First-principles data

otherwise H-terminated Si(001)-2×1, loss peak (mostly the Ge-H stretch of GeH2 bonded to two Si; the lower in wavenumber of 2 such) in the infrared difference spectrum (after less before, reacting groups only, field normal to the surface, 20 cm-1 line width) of the step Cl* + H* → HCl(g) (with both atoms from the first of two neighbouring top atoms that aren't dimerised (SiH-Cl and GeH-H); each site atom also has an outer H), cell covering 2.4 square nanometres; r²SCAN+rVV10 (remark: not checked against measurements; this method's intensities are noisy on Si and Ge, and weak ones by twofold or more; the product may have lower forms); decrease in IR intensity per cell (single-line equivalent, matched by peak height) 4.2 km/mol
In$_{2}$O$_{3}$(111) (bixbyite, hydroxylated, 3.4 bridging OH/nm²), loss peak (mostly the O-H stretch of OH bonded to two In) in the infrared difference spectrum (after less before, reacting groups only, field normal to the surface, 20 cm-1 line width) of the step O-H* + MoO2Cl2 → O-MoO2Cl* + HCl, cell covering 1.8 square nanometres; r²SCAN+rVV10 (remark: not checked against measurements; the product may have lower forms); decrease in IR intensity per cell (single-line equivalent, matched by peak height) 8.6 km/mol
hydroxyl-terminated monoclinic HfO$_{2}$($\bar{1}$11) with 2.3 terminal and 2.3 bridged OH per nm², loss peak (mostly the O-H stretch of OH bonded to Hf) in the infrared difference spectrum (after less before, reacting groups only, field normal to the surface, 20 cm-1 line width) of the step OH* + CF3COOH → O2CCF3* + H2O, cell covering 1.3 square nanometres; r²SCAN+rVV10 (remark: not checked against measurements; the product may have lower forms); decrease in IR intensity per cell (single-line equivalent, matched by peak height) 8.8 km/mol
amorphous SiO$_{2}$ slab bearing 4.1 OH per square nanometer of surface, loss peak (mostly the Si-H stretch of SiH3 bonded to O) in the infrared difference spectrum (after less before, reacting groups only, field normal to the surface, 20 cm-1 line width) of the step O-H* + O-SiH3* → (O)2SiH2* + H2 (earlier: SiH3(NiPr2) binds at O-H and loses NiPr2 as HNiPr2), cell covering 1.5 square nanometres; r²SCAN+rVV10 (remark: not checked against measurements; one small patch, and a learned potential made the glass; the product may have lower forms); decrease in IR intensity per cell (single-line equivalent, matched by peak height) 13 km/mol
β-Si3N4(0001) with 6.0 NH2 and 6.0 NH per nm², loss peak (mostly the N-H stretch of hydrogen-bonded NH2 bonded to two Si) in the infrared difference spectrum (after less before, reacting groups only, field normal to the surface, 20 cm-1 line width) of the step N-MoF5* + N2H4 → N-MoF4(NHNH2)* + HF (earlier: MoF6 binds at N-H and loses F as HF; one surface proton had also moved), 1.5 nm² cell; r²SCAN+rVV10 (remark: not checked against measurements; the product may have lower forms); decrease in IR intensity per cell (single-line equivalent, matched by peak height) 150 km/mol
hydroxylated MgO(111), with 13.1 bridging OH per nm², loss peak (mostly the O-H stretch of OH bonded to three Mg) in the infrared difference spectrum (after less before, reacting groups only, field normal to the surface, 20 cm-1 line width) of the step O-H* + MoO2Cl2 → O-MoO2Cl* + HCl, cell covering 0.9 square nanometres; r²SCAN+rVV10 (remark: not checked against measurements; the product may have lower forms); decrease in IR intensity per cell (single-line equivalent, matched by peak height) 14 km/mol